Computed values

Compound & System & Method & Voronoi spin population of the atom [electrons] & Integrated s spin density inside the atomic PAW sphere [electrons] & p-orbital spin population in the atom's PAW sphere [electrons] \\
\hline
Si & sulfur–vacancy complex (S$_{Si}$–V$_{Si}$), charge +1, spin 1/2, about Cs symmetry, nucleus: Si with 4 Si at 2.35 to 2.36 Å, 5.89 Å from the atom with the most spin & hybrid DFT (HSE06) & 0.015 & 0.001 & 0.005 \\